First-principles data

Si vacancy near the SiO2/Si0.5Ge0.5(001) interface (Si0.5Ge0.5 strained to Si), 0.9 Å into the Si0.5Ge0.5 from interface 1, at a site bonded to 1 Ge + 2 O + 1 Si / TASK (remark: one site in one model; shallow levels aren't counted; the defect moves or rebonds away from this site) / thermodynamically stable charge state for E_F at the Si0.5Ge0.5 valence band maximum 0.00 e / stable charge state at the CBM of Si0.5Ge0.5 -1 e